Computed values

We ran PBEsol ΔSCF on HSE06 geometries on an O atom (bonded to 1 Al at 1.74 Å and 2 Hf at 1.99 to 2.76 Å; 3.2 Å from the defect's centre; 1.3 Å into the amorphous Al2O3 from the interface) at an O vacancy (charge -2; 0.5 Å into the amorphous Al2O3 from the interface) in a stack of amorphous HfO$_{2}$ on an amorphous Al$_{2}$O$_{3}$ substrate (remark: atoms' shifts narrowly missed their lab check; one small model of the interface) and found that its O 1s XPS peak shift toward higher binding energy from the average position inside the amorphous Al$_{2}$O$_{3}$ before the defect is introduced is -1.06 eV, its O 1s binding energy shift due to initial-state effects, relative to the line averaged over the interior of the amorphous Al$_{2}$O$_{3}$ before the defect is introduced is -0.38 eV and its final-state contribution to the O 1s core-level shift relative to the mean line inside defect-free amorphous Al$_{2}$O$_{3}$ is -0.68 eV.
When Cl adatom on Al-terminated Ni$_{2}$Al$_{3}$(10$\bar{1}$1) is calculated with detailed balance with unit sticking on r2SCAN+rVV10//rev-vdW-DF2 (remark: the same calculation in rev-vdW-DF2 missed its lab check on binding energies), the log₁₀ of the desorption rate coefficient in s⁻¹ at 200 °C is -32.8, the log₁₀ of the desorption rate coefficient in s⁻¹ at 300 °C is -24.6 and the log₁₀ of the desorption rate coefficient in s⁻¹ at 400 °C is -18.9.
We ran r2SCAN on Ge interstitial in a-ZrB$_{2}$ (starting positions at the largest voids, after relaxation, mean over sites) (remark: a learned potential made the glass) and found that its Bader charge of Ge at rest is -0.47 e, its Ge Bader volume at the local minimum is 16.8 Å^3, its magnetic moment of Ge at rest (not at a saddle point) is 0 μB and its shortest interatomic distance from Ge after relaxation is 2.18 Å.
We ran r2SCAN on an O atom (bonded to 4 In; 2.59 Å from the defect) at an O vacancy holding two H (charge 0; as two H on metals; the missing O was bonded to 3 In and 1 Zn; nearest metals In at 2.1 Å, In at 2.1 Å, Zn at 2.3 Å, In at 2.5 Å and Zn at 2.9 Å) in amorphous In-Ga-Zn oxide (In:Ga:Zn = 3:1:1) (remark: not checked against measurements; a learned potential made the glass; with the core hole its sign may differ) and found that its ΔE$_{B}$(O 1s, initial state) with respect to the pristine-film O average is 0.60 eV and its O 1s binding energy shift in the initial-state approximation, relative to the same atom without the defect is 0.31 eV.